GaFe$_3$Si$_2$ (P6/mmm), Co$_\text{Fe}$, 16.7% Co by PBEsol+DMFT -> largest persistent d-electron local moment in the paramagnet 1.005 μ_B, largest unscreened (instantaneous) d-shell local moment 1.888 μ_B
RhLaSi (P2$_1$3) by DFT-PBEsol -> atomic volume 21.2 Å3/atom
Au3CuIn (P21/c), (001) surface, 12.5 Å film by DFT (r2SCAN) -> electron work function 4.55 eV
Sn$_2$Au$_4$La$_3$ (C2/m) by DFT (r2SCAN) -> lattice parameter a 11.45 Å, b 4.725 Å, c 9.213 Å, mass per unit volume 10.44 g cm⁻³, mean nearest-neighbor separation 2.919 Å, β angle of the conventional unit cell 113.0 deg